According to DFT-PBEsol, the (110) surface plane of NaBa₂RuO₆ (Fm3̄m, #225) (film 11.6 angstroms in thickness) has a surface energy of 0.6 J/m^2.
At the PET-MAD-S 1.6 (machine-learned potential) level, the (110) surface plane of Ag₉Cu (P4/m, #83) (film 9.0 angstroms in thickness) shows a surface energy of 1.2 J/m^2.
At the PET-MAD-S 1.6 (machine-learned potential) level, the (001) surface plane of HfAs (Cmcm, #63) (film 10.9 angstroms in thickness) shows a surface energy of 2.0 J/m^2.
According to hybrid DFT (HSE06), the (112̄0) surface plane of CsZnInCl₆ (P312, #149) (film 9.7 angstroms in thickness) has a surface energy of 0.1 J/m^2.